Computed values

Q: What does r2SCAN+rVV10 give for NH3 on α-cristobalite SiO2(101) with 4.9 Si-CH3/nm² (coverage 0.61 per nm², intact)?
A: The net Bader charge on the adsorbate is 0.01 e and the vacuum level shift on adsorption is 0.07 eV.

Q: What does rev-vdW-DF2 give for AlH(acac) adsorbed on Al/Rh-terminated RhAl(110) (acac: acetylacetonate)?
A: The net Bader charge on the adsorbate is 0.91 e, the work function change on adsorption (one adsorbate per 1.01 nm²) is -1.59 eV and the highest harmonic wavenumber of the adsorbate is 3120 cm-1.

Task: estimate the r2SCAN+rVV10 result for CoCp(CO)2 adsorbed on bare Mo(110) (coverage 0.89 per nm², intact).
Answer: net Bader charge on the adsorbate -2.21 e and work function change on adsorption -0.72 eV

Q: What does r2SCAN+rVV10 give for RuCpEt(CO)2 adsorbed on bare W(110) (coverage 0.88 per nm², intact)?
A: The net Bader charge on the adsorbate is -2.32 e and the work function change on adsorption is -1.14 eV.

Q: What does rev-vdW-DF2 give for CH3CH(ads) on TiSi(210) (Si-term., b < c < a)?
A: The net Bader charge on the adsorbate is -1.13 e, the work function change on adsorption (one adsorbate per 0.97 nm²) is -0.45 eV and the highest harmonic wavenumber of the adsorbate is 3004 cm-1.

Task: estimate the rev-vdW-DF2 result for Mo(CH3NCH2)(N(CH3)2) adsorbed on Si-terminated hexagonal MoSi2(10-11).
Answer: net Bader charge on the adsorbate -0.22 e, work function change on adsorption (one adsorbate per 1.07 nm²) -1.24 eV and highest harmonic wavenumber of the adsorbate 3064 cm-1

Q: What does rev-vdW-DF2 give for TiCl3 adsorbed on silicon-terminated C54-TiSi2(111) after deposition of 13.2 at./nm² of silicon (1.36 nm² cell) (remark: the search may have missed a lower arrangement of the layer)?
A: The net Bader charge on the adsorbate is 0.04 e, the work function change on adsorption is 0.54 eV and the highest harmonic wavenumber of the adsorbate is 427 cm-1.

Task: estimate the rev-vdW-DF2 result for CH2C(O)O on Ir(211).
Answer: net Bader charge on the adsorbate -0.70 e, work function change on adsorption (one adsorbate per 1.09 nm²) -0.11 eV and highest harmonic wavenumber of the adsorbate 3063 cm-1

Task: estimate the r2SCAN+rVV10 result for HF on Si(100)-(2×1) with each dimer atom capped by a single Cl (coverage 0.85 per nm², intact).
Answer: net Bader charge on the adsorbate -0.06 e and vacuum level shift on adsorption -0.12 eV

Q: What does rev-vdW-DF2 give for CF3CO adsorbed on Rh(111) already carrying 6.0 O adatoms per square nanometre (1.01 nm² cell)?
A: The net Bader charge on the adsorbate is -0.38 e, the work function change on adsorption is 0.21 eV and the highest harmonic wavenumber of the adsorbate is 1320 cm-1.

Task: estimate the r2SCAN+rVV10 result for ScCp3 adsorbed on hydroxylated α-Al2O3(0001), with 15.3 bridging OH per nm² (coverage 0.73 per nm², intact).
Answer: net Bader charge on the adsorbate 0.00 e and vacuum level shift on adsorption -0.01 eV

Q: What does rev-vdW-DF2 give for BO adsorbed on Si-terminated NiSi2(111)?
A: The net Bader charge on the adsorbate is -1.03 e, the work function change on adsorption (one adsorbate per 1.15 nm²) is 0.25 eV and the highest harmonic wavenumber of the adsorbate is 1057 cm-1.

Task: estimate the r2SCAN+rVV10 result for HfCp2Cl2 adsorbed on hydroxylated monoclinic HfO2(-111), with 2.3 terminal OH and 2.3 bridging OH per nm² (coverage 0.76 per nm², intact).
Answer: net Bader charge on the adsorbate 0.00 e and vacuum level shift on adsorption -0.24 eV

Task: estimate the rev-vdW-DF2 result for H* on Ru(0001) with 2.0 pre-adsorbed CH2CHCHCH2* per nm² (1.02 nm² cell).
Answer: net Bader charge on the adsorbate -0.28 e, work function change on adsorption 0.00 eV and highest harmonic wavenumber of the adsorbate 1105 cm-1

Task: estimate the r2SCAN+rVV10 result for AlMe2Cl adsorbed on GaN(10-10), with one OH on each top Ga and one H on each top N (coverage 1.01 per nm², intact).
Answer: net Bader charge on the adsorbate 0.03 e and vacuum level shift on adsorption 0.61 eV

Task: estimate the rev-vdW-DF2 result for AlH3(N(CH3)3) adsorbed on Al/Ni-terminated NiAl(110) precovered with 6.4 Cl per nm² (0.94 nm² cell) (remark: the layer rearranges into a higher form than its reference, and a lower one may exist; the search may have missed a lower arrangement of the layer).
Answer: net Bader charge on the adsorbate 0.48 e, work function change on adsorption -1.53 eV and highest harmonic wavenumber of the adsorbate 3066 cm-1